When a (20-1)-oriented monoclinic thionyl fluoride surface (#8) is calculated with r2SCAN+rVV10 (remark: perhaps lowered by a distortion), the surface formation energy is 0.1 J/m^2.
When the (310) surface of Cd2Ge2As3P (C2) is calculated with r2SCAN+rVV10, the surface formation energy is 0.8 J/m^2.
When a (112)-oriented orthorhombic cesium iridium tantalum oxide CsIrTaO6 surface (#74) is calculated with r²SCAN (remark: perhaps lowered by a distortion), the surface formation energy is 0.9 J/m^2.
When a (231)-oriented tetragonal Si12C13P surface (#82) is calculated with r²SCAN, the surface formation energy is 3.5 J/m^2.
When the (010) surface of Ti2V2C3 (Cmmm) is calculated with r²SCAN, the surface formation energy is 2.4 J/m^2.
When a (100)-oriented cubic Bi2Si2O7 surface (#227) is calculated with r²SCAN (remark: perhaps lowered by a distortion), the surface formation energy is 0.1 J/m^2.
When a (110)-oriented antifluorite diiridium phosphide surface is calculated with PBEsol, the surface formation energy is 2.2 J/m^2.
We ran r²SCAN on a (001)-oriented tetragonal La2Ti2O5S2 surface (#139) and found that its surface formation energy is 0.3 J/m^2.
When a (101)-oriented orthorhombic perovskite barium hafnium sulfide surface is calculated with r2SCAN+rVV10 (remark: may be polar), the surface formation energy is 0.8 J/m^2.
When a (100)-oriented cubic intermetallic Mg8Pd9Sn8 surface (#216) is calculated with r²SCAN, the surface formation energy is 1.1 J/m^2.
We ran r²SCAN on a (001)-oriented monoclinic cadmium zinc phosphide CdZnP4 surface (#7) and found that its surface formation energy is 0.5 J/m^2.
We ran r²SCAN on a (10-13)-oriented hexagonal intermetallic Lu3HfPt4Sn4 surface (#189) and found that its surface formation energy is 1.3 J/m^2.